Calculated properties

Crystal & Symmetry & Case & Theory & Result \\
\hline
HfNiAl & P-62m & r2SCAN structure & DFT (PBEsol) & specific Sharvin conductance, (0001) plane 0.594 ×10¹⁵ S/m²; specific Sharvin conductance, (10-10) plane 0.126 ×10¹⁵ S/m²; specific Sharvin conductance, (11-20) plane 0.125 ×10¹⁵ S/m²; specific Sharvin conductance, (10-11) plane 0.520 ×10¹⁵ S/m² \\
Zr-Au compound ZrAu3 & Pmmn, #59 & after r2SCAN structural relaxation, unit cell with a < c < b & HSE06 hybrid DFT & specific Sharvin conductance, (111) plane 0.503 ×10¹⁵ S/m² \\
Sc-Ir compound Sc2Ir & Fd-3m, #227 & r2SCAN-relaxed structure & LAK & specific Sharvin conductance, (001) plane 0.248 ×10¹⁵ S/m²; specific Sharvin conductance, (110) plane 0.256 ×10¹⁵ S/m²; specific Sharvin conductance, (111) plane 0.260 ×10¹⁵ S/m² \\
Y-Zn compound YZn3 & Pnma, #62 & r2SCAN cell and atomic positions, with c > a > b & DFT (PBEsol) & specific Sharvin conductance, (111) plane 0.463 ×10¹⁵ S/m² \\